Calculated properties

When the reaction O-H* + HfCp(NMe2)3 → O-Hf(C5H5)(NMe2)2* + HNMe2 (HfCp(NMe2)3 = (cyclopentadienyl)tris(dimethylamido)hafnium) on methylated amorphous SiO2 (a model of SiOCH), with 2.8 Si-CH3 and 1.4 OH per nm² (1.45 nm² cell, gas at 10 Pa) is calculated with transition-state theory on optB88-vdW//r2SCAN+rVV10 (remark: r2SCAN+rVV10 missed its lab check on sticking probabilities; one patch of a glass that a learned potential made; the slab may have a lower form), the Arrhenius activation energy of the surface reaction starting from the adsorbed state at 250 °C is 0.07 eV, the log k (base 10, k in s⁻¹) for the surface reaction from the adsorbed state at 250 °C is 11.8, the log10 k_r (reverse reaction, k_r in s⁻¹) at 250 °C is 3.7 and the decadic logarithm of the reaction probability per incident molecule at 250 °C is 0.0.
When polar orthorhombic (Pca21) Hf₀.₅Zr₀.₅O₂ with B on 12.5% of the cation sites and compensating vacancies on 3.12% of the O sites (stress-free, one quasi-random Hf14Zr14B4O62 cell, single domain, axis 1 the long one and 3 along the polarization as counted from fluorite) is calculated with DFT-PBEsol (remark: not checked against measurements), the e33 piezoelectric coefficient is -0.92 C/m2, the e31 piezoelectric coefficient is -1.19 C/m2, the e32 piezoelectric coefficient is -0.75 C/m2, the e15 piezoelectric coefficient is -0.21 C/m2 and the e24 piezoelectric coefficient is 0.32 C/m2.